We ran HSE on Zn2Ni4IrCoC2 [I4/mmm, #139] and found that its DOS near EF (about ±0.2 eV) is 0.300 states/eV per atom, its arithmetic mean of the Voigt and Reuss shear moduli is 93.23 GPa, its polycrystalline Young's modulus (Hill) is 246.3 GPa, its elastic modulus C11 is 316.1 GPa, its elastic modulus C12 is 196.3 GPa and its elastic modulus C13 is 128.1 GPa. We ran PBEsol+DMFT on Co2ZrEr [Fm-3m, #225] (-1.5% (110) biaxial strain) and found that its maximum long-time d-shell magnetic moment in the paramagnetic phase is 0.361 Bohr magnetons, its largest instantaneous d-shell magnetic moment is 1.461 Bohr magnetons and its quasiparticle mass enhancement is 1.604. We ran CAM-B3LYP on MnRbCsF5 [Pmmm, #47] and found that its calculated electronic band gap is 6.6 eV. When orthorhombic BaSiO3 (at 6 GPa) is calculated with DD-r2SCANH, the calculated Eg (direct) is 8.640 eV. When Pt4MnNb5 [P4/mmm, #123] is calculated with GGA-PBEsol (remark: doubtful), the DOS near EF (about ±0.2 eV) is 0.905 states/eV per atom. When CBrAs [R3m, #160] is calculated with HSE06+D3, the average electron effective mass is 1.16 m_e. We ran DFT-LDA on C10H8Br2I2N2Pd [P-1] (remark: doubtful: it includes the strain energy of another functional's geometry) and found that its formation energy is -0.1 eV per atom. When Cd2PbSe2Te [P3m1] (on the lattice of Cd2HgSe2Te) is calculated with HSE, the calculated Eg (direct) is 1.619 eV, the harmonic mean of the directional hole effective masses is 0.491 m_e and the median optical excitation energy is 4.629 eV.